Calculated properties

Within MACE-MPA-0 (machine-learned potential), the point defect Br_Cl in CrNa₃Cl₆ (P-31c, No. 163) (1/24 substitution) is found to have a ΔE_sub of 0.44 eV.